Computed values

rock-salt MgO with 2 Be for Mg in 16 formula units, one quasi-random cell, (001) film at -1% biaxial strain, space group P1, pseudocubic axes a ≤ b by DFT-LDA (remark: the same calculation in r2SCAN+rVV10 missed its lab check; r2SCAN+rVV10 missed a lab check of how strain shifts anatase's soft mode) -> soft-mode frequency along c 360 cm-1